Calculated properties

HSE12+SOC predicts that trigonal ordered In0.25Ga0.75P0.25Sb0.75 (space group P3m1) (+2% uniaxial strain along [0001], other dimensions held) has a theoretical smallest direct gap of 0.258 eV, an energy relative to the unstrained cell of 4.409 meV/atom and a uniaxial stress, positive in tension of 2.470 GPa.

HSE06 gives rhombohedral Be3MgSeTe3 (space group R3m) (-0.8% uniaxial strain along [0001]) a theoretical smallest direct gap of 2.481 eV, an energy relative to the unstrained cell of 0.549 meV/atom and a uniaxial stress, positive in tension of -0.938 GPa.

HSE06 predicts that hexagonal CsBeAs (space group P6_3/mmc) has a theoretical smallest direct gap of 1.393 eV and a hole mass (harmonic mean over directions) of 0.337 m_e.

HSE06 predicts that hexagonal RbIn2TlSe4 (space group P-6m2) has a theoretical smallest direct gap of 1.686 eV.

PBEsol gives orthorhombic NaTl3Br4 (space group Cmmm) (+2% uniaxial strain along [010]) a theoretical smallest direct gap of 1.832 eV.

HSE06 gives monoclinic CsAlSe3 (space group Cc) (+1.6% biaxial strain in the (001) plane, other dimensions held) a theoretical smallest direct gap of 2.923 eV.

WC gives monoclinic NaHS (sodium sulfhydrate) (space group P2_1/m) a theoretical smallest direct gap of 3.151 eV.

Experimentally, Zn2TiO4 (cubic inverse spinel, Fd-3m) has an optical gap of 3.56 eV (direct Tauc plot, phase assigned within multiphase powder, diffuse reflectance Tauc plot). MS1 gives orthorhombic Zn2TiO4 (dizinc titanate) (space group Pbam) a theoretical smallest direct gap of 2.665 eV.

PBEsol predicts that monoclinic Na2H2ClF3 (space group Pm) (+1.5% biaxial strain in the (001) plane) has a theoretical smallest direct gap of 4.937 eV.

GLLB-SC gives α-Zr2N2S (-2.4% uniaxial strain along [0001], other dimensions held) a theoretical smallest direct gap of 2.683 eV.

HSE06 predicts that tetragonal Li2TlPO4 (space group I-42m) (-0.5% uniaxial strain along [100]) has a theoretical smallest direct gap of 4.552 eV, an energy relative to the unstrained cell of 0.023 meV/atom and a uniaxial stress, positive in tension of -0.121 GPa.

HISS predicts that rhombohedral CsClF6 (space group R-3m) (+2% uniaxial strain along [11-20]) has a theoretical smallest direct gap of 5.298 eV, an energy relative to the unstrained cell of 0.208 meV/atom and a uniaxial stress, positive in tension of 0.169 GPa.